With LAK on r2SCAN geometries, we obtain for a Zn atom (bonded to 3 O and 1 H; to 4 O without the defect; 1.72 Å from the defect) at an O vacancy holding one H (charge +1; as H on metal; the missing O was bonded to 2 Ga and 1 Zn; nearest metals Ga at 1.7 Å, Zn at 1.8 Å, Ga at 2.1 Å, Zn at 3.6 Å and In at 3.6 Å) in amorphous InGaZnO<sub>4</sub> quenched at 3 K/ps (remark: such values missed their lab check; a learned potential made the glass; includes a lasting rearrangement of the glass) a ⁶⁷Zn C_Q of 24.0 MHz.